| crystal | space group | case | functional | remark | result |
|---|---|---|---|---|---|
| Hf1 Mo1 Si4 | P4/mmm | neutral vacancy on the silicon sublattice (14-fold site), supercell of 24 atoms | rev-vdW-DF2 | - | density of electronic states g(E) within roughly 0.4 eV on either side of the Fermi level 0.451 states/eV per atom |
| Au4 La1 Li3 | C2/m | - | GGA-PBEsol | - | density of electronic states g(E) within roughly 0.4 eV on either side of the Fermi level 0.377 states/eV per atom |
| Rh3 Ta1 | P6_3/mmc | - | BEEF-vdW | - | density of electronic states g(E) within roughly 0.4 eV on either side of the Fermi level 0.621 states/eV per atom |
| C1 Nb6 P2 | C2/m | tantalum substitutional on niobium (14-fold site), sublattice concentration 1/18 | AM05 | - | density of electronic states g(E) within roughly 0.4 eV on either side of the Fermi level 0.458 states/eV per atom |
| Bi1 O6 Sb2 Y6 | Fmmm | - | optB88-vdW | doubtful | density of electronic states g(E) within roughly 0.4 eV on either side of the Fermi level 0.149 states/eV per atom |
| Mn1 Si1 Y1 | Pnma | neutral manganese self-interstitial, supercell of 24 atoms | GGA-PBEsol | doubtful | density of electronic states g(E) within roughly 0.4 eV on either side of the Fermi level 0.850 states/eV per atom; spin polarization P close to the Fermi level -4.37 %; total spin moment ms of the cell 1.369 Bohr magnetons; largest single-site spin moment (m_max) 2.787 Bohr magnetons |
| Cu5 Ni5 Sc2 | Pmmm | hafnium substitutional on scandium (next to 10 Cu and 8 Ni), sublattice concentration 1/4 | rev-vdW-DF2 | - | density of electronic states g(E) within roughly 0.4 eV on either side of the Fermi level 0.720 states/eV per atom |
| C1 Ge6 Si5 | Pm | phosphorus substitutional on germanium (site 2 of 6), sublattice concentration 1/12 | r²SCAN | - | density of electronic states g(E) within roughly 0.4 eV on either side of the Fermi level 0.127 states/eV per atom |
| Be6 Ni1 Zn1 | R-3m | - | r²SCAN+rVV10 | - | density of electronic states g(E) within roughly 0.4 eV on either side of the Fermi level 0.189 states/eV per atom |
| Sn2 Ti1 | Fddd | - | r²SCAN | - | density of electronic states g(E) within roughly 0.4 eV on either side of the Fermi level 0.659 states/eV per atom |
| Ag3Zn3In | P63/m | - | GGA-PBEsol | - | density of electronic states g(E) within roughly 0.4 eV on either side of the Fermi level 0.243 states/eV per atom |
| Co1 Sc6 Te2 | P-62m | - | LDA | - | density of electronic states g(E) within roughly 0.4 eV on either side of the Fermi level 1.137 states/eV per atom |
| Nb3 Se4 | P6_3/m | bromine substitutional on selenium (6-fold site), sublattice concentration 1/24 | r²SCAN+SOC | - | density of electronic states g(E) within roughly 0.4 eV on either side of the Fermi level 0.390 states/eV per atom |
| Ga1 Hf2 N1 | R3m | - | r²SCAN | - | density of electronic states g(E) within roughly 0.4 eV on either side of the Fermi level 0.322 states/eV per atom |
| Ir1 Ni2 Pd1 Si2 | P4mm | - | MS1 | - | density of electronic states g(E) within roughly 0.4 eV on either side of the Fermi level 0.399 states/eV per atom |
| Au4 Mg6 Sr1 | P-6m2 | neutral vacancy on the magnesium sublattice (11-fold site), supercell of 33 atoms | WC | - | density of electronic states g(E) within roughly 0.4 eV on either side of the Fermi level 0.414 states/eV per atom |
| CoPt3Ni2 | C2/m | - | GGA-PBEsol | - | density of electronic states g(E) within roughly 0.4 eV on either side of the Fermi level 1.315 states/eV per atom; spin polarization P close to the Fermi level -37.48 %; largest single-site spin moment (m_max) 1.945 Bohr magnetons |
| LaYPS | R3m | neutral S vacancy, 52-atom cell | rev-vdW-DF2 | - | density of electronic states g(E) within roughly 0.4 eV on either side of the Fermi level 0.377 states/eV per atom |
| Nb8V | I4/mmm | W substituting for Nb (14-fold site), 12.5% W | GGA-PBEsol | - | density of electronic states g(E) within roughly 0.4 eV on either side of the Fermi level 1.266 states/eV per atom |
| CsCl-type VRu | - | zirconium substitutional on vanadium, sublattice concentration 1/16 | r²SCAN | - | density of electronic states g(E) within roughly 0.4 eV on either side of the Fermi level 1.448 states/eV per atom |
| In1 Ti1 Zr2 | P4/mmm | - | r²SCAN | - | density of electronic states g(E) within roughly 0.4 eV on either side of the Fermi level 1.044 states/eV per atom |
| Mg1 Pd1 Si2 Sr1 | I-4m2 | - | HSE | - | density of electronic states g(E) within roughly 0.4 eV on either side of the Fermi level 0.272 states/eV per atom |
| Ge4Bi3InTe10 | Pm | neutral Ge vacancy (site 2 of 4), 36-atom cell | r²SCAN+rVV10 | - | density of electronic states g(E) within roughly 0.4 eV on either side of the Fermi level 0.268 states/eV per atom |
| In3 Ni1 Pd2 | P4/mmm | - | GGA-PBEsol | - | density of electronic states g(E) within roughly 0.4 eV on either side of the Fermi level 0.391 states/eV per atom |